Simulation summary

When Rb3PrAc2S6 (C2/m) is calculated with r²SCAN+rVV10, the average volume per atom is 32 Å³/atom.

When C30H28Cl2N4O2Pt (P-1) is calculated with r²SCAN+rVV10, the average partial charge on nitrogen by Bader partitioning is -0.87 e, the average partial charge on hydrogen by Bader partitioning is 0.06 e, the average partial charge on platinum by Bader partitioning is 0.72 e, the average partial charge on carbon by Bader partitioning is 0.12 e, the average partial charge on oxygen by Bader partitioning is -0.81 e and the average partial charge on chlorine by Bader partitioning is -0.54 e.

We ran r2SCAN on Mg2Pd4Ag3 (C2/m) and found that its volume-normalized absorption cross section of a small nanosphere in water (400–700 nm) is 24 μm²/μm³ and its volume-normalized absorption cross section of a small nanosphere in water (700–1350 nm) is 5.5 μm²/μm³.

When TlIr(SO4)2 (P-3) is calculated with r2SCAN, the hole effective mass mh* in the (001) plane is 25 m0.

We ran r2SCAN on Zr2OsSi2 (P4/mbm) and found that its wavelength at the reflectance minimum is 490 nm and its reflectance at the dip is 44 %.

We ran r2SCAN on ScP3O9 (Cc) and found that its ratio of bulk to shear moduli (K/G) is 1.19, its P-wave velocity VP is 6.08 km s⁻¹, its shear sound velocity is 3.82 km s⁻¹, its average sound velocity is 4.21 km s⁻¹, its characteristic Debye temperature Θ is 528 K and its theoretical minimum κL is 1.4 W/m·K.

We ran r2SCAN on Pd3Zn2In (P4/mmm) and found that its stiffness matrix element C11 is 156 GPa, its stiffness matrix element C12 is 154 GPa, its stiffness matrix element C13 is 137 GPa, its stiffness matrix element C33 is 180 GPa, its stiffness matrix element C44 is 71.2 GPa and its stiffness matrix element C66 is 67.3 GPa.

We ran r2SCAN on LaPdGaN (P4/nmm) and found that its average partial charge on lanthanum by Bader partitioning is 1.78 e, its average partial charge on palladium by Bader partitioning is -0.59 e, its average partial charge on gallium by Bader partitioning is 0.55 e and its average partial charge on nitrogen by Bader partitioning is -1.74 e.

We ran r²SCAN+U+rVV10 on TiBrCl (Pmn21) and found that its shortest Ti–Cl distance is 2.56 Å and its shortest Ti–Br distance is 2.70 Å.

We ran HSE06 on kambaldaite (NaNi4(CO3)3(OH)3·3H2O) and found that its calculated energy gap is 5.4 eV.

When KCmO2 (R-3m) is calculated with HSE06, the calculated smallest direct band-gap energy Eg,dir is 4.05 eV and the calculated band gap including spin-orbit coupling is 3.61 eV.

We ran r2SCAN on In12GeBi3 (P4/mmm) and found that its optical reflectivity R at 450 nm is 82 %, its optical reflectivity R at 550 nm is 81 %, its optical reflectivity R at 633 nm is 80 % and its optical reflectivity R at 650 nm is 81 %.